## YZn(110)/BaO(100) interface, coincidence cell 2
r2SCAN+rVV10 with HSE06 band edges results
remark: this method failed a lab check: a barrier's change between two metals on one substrate
Schottky barrier to the conduction band: 0.00292 eV
Schottky barrier to the valence band: 3.22 eV

## Ag(001) bonded to polar orthorhombic hafnia-type ZrO2(210)
r2SCAN+rVV10 with HSE06 band edges results
Schottky barrier to the conduction band: 2.00 eV

## P6/mmm TaB2(10-11) on Fm-3m PbS(100)
r2SCAN+rVV10 results
remark: this method failed a lab check: work of separation
work of separation: 1.01 J m⁻²

## TaSe3(10-1)/CaZn2As2(0001)
r2SCAN+rVV10 results
remark: this method failed a lab check: work of separation
work of separation: 0.421 J m⁻²

## P6/mmm ThNi2(10-10) on Fm-3m TiC(100)
r2SCAN+rVV10 results
work of separation: 3.41 J m⁻²
minimum interfacial distance: 1.84 Å
Φ(ThNi2) − Φ(TiC): 0.117 eV

## Cu(110)/rhombohedral BaTiO3(11-20)
r2SCAN+rVV10 results
minimum interfacial distance: 1.94 Å
interface dipole Δ: 0.982 eV

## W2C(101)/cubic HfO2(111)
r2SCAN+rVV10 results
remark: this method failed a lab check: work of separation
work of separation: 1.95 J m⁻²

## P4/mmm Ca3BN3(110) on P2/c YTaO4(001)
r2SCAN+rVV10 with HSE06 band edges results
valence-band edge of Ca3BN3 above that of YTaO4: 3.81 eV
conduction-band edge of Ca3BN3 above that of YTaO4: -0.535 eV

## NaCl(100)/Bi2O3(10-1)
r2SCAN+rVV10 results
work of separation: 0.271 J m⁻²
minimum interfacial distance: 2.33 Å
interface dipole Δ: -0.0511 eV

## Si0.625Ge0.375/Si0.90625Sn0.09375 on Si(001)
HSE06 + spin-orbit coupling results
conduction-band edge of Si0.90625Sn0.09375 above that of Si0.625Ge0.375: -0.158 eV
valence-band edge of Si0.625Ge0.375 above that of Si0.90625Sn0.09375: -0.00605 eV
computed energy gap of Si0.625Ge0.375: 0.856 eV
computed energy gap of Si0.90625Sn0.09375: 0.693 eV

## Si2N2O(100)/SnO2(100) stack, coincidence cell 3
r2SCAN+rVV10 with HSE06 band edges results
valence-band edge of Si2N2O above that of SnO2: 1.52 eV
conduction-band edge of Si2N2O above that of SnO2: 5.32 eV

## junction between β-Ga2O3 and β-In0.5Al1.5O3, (−201) orientation, at the in-plane lattice constant of β-Ga2O3
a dielectric-dependent hybrid + spin-orbit coupling results
remark: this method failed a lab check: barrier for holes
valence-band edge of β-Ga2O3 above that of β-In0.5Al1.5O3: 0.0474 eV